Simulation summary

We ran PBEsol ΔSCF on r²SCAN geometries on the (N_{i}–P_{N}) defect complex in hexagonal GaN (charge -1, atom: P with 1 N at 1.69 Å and 3 Ga at 2.14 to 2.40 Å, part of the defect) (remark: such values missed their lab check, which had only other elements) and found that its P 2p XPS chemical shift vs. P on the Ga site (q = +2) is -6.17 eV.
We ran HSE06 ΔSCF on r²SCAN geometries on the (V_{C}–P_{C}) defect complex in 4H-SiC (4H polytype, charge +1, on the C site with 4 Si at 1.89 Å and the C site with 4 Si at 1.88 to 1.90 Å, atom: P with 4 Si at 2.15 to 2.25 Å, part of the defect) (remark: such values missed their lab check, which had only other elements) and found that its P 2p XPS chemical shift vs. P on the Si site (q = +1) is -3.00 eV.
When O on N's site next to P on Si's site in β-Si3N4 (space group P63/m) (charge -2, on the N site with 3 Si at 1.73 Å, atom: P with 2 N at 1.79 to 1.80 Å and 1 Si at 2.22 Å, part of the defect) is calculated with HSE06 ΔSCF on r²SCAN geometries (remark: such values missed their lab check, which had only other elements), the P 2p XPS chemical shift vs. P on the Si site (q = +1) is -6.62 eV.
We ran PBEsol ΔSCF on r²SCAN geometries on V_{P} in zinc-blende InP (charge +3, atom: P with 4 In at 2.49 to 2.61 Å, 4.2 Å from the defect) (remark: such values missed their lab check, which had only other elements; one k-point can split like atoms by about 0.3 eV) and found that its EB(P 2p) − EB(P 2p, perfect crystal) is 0.76 eV.
When the (P_{Ge}–P_{Ge}) defect complex in diamond-cubic Ge (at the measured lattice, charge 0, atom: P with 3 Ge at 2.33 to 2.35 Å and 1 P at 2.91 Å, part of the defect) is calculated with PBEsol ΔSCF on r²SCAN geometries (remark: such values missed their lab check, which had only other elements; one k-point can split like atoms by about 0.3 eV; less sure, as charge may have moved towards the hole), the P 2p XPS chemical shift vs. P on the Ge site (q = +1) is -1.15 eV.
When H_{i} in zinc-blende GaP (charge -1, atom: P with 4 Ga at 2.35 to 2.68 Å, 4.4 Å from the defect) is calculated with PBEsol ΔSCF on r²SCAN geometries (remark: such values missed their lab check, which had only other elements), the EB(P 2p) − EB(P 2p, perfect crystal) is -0.64 eV.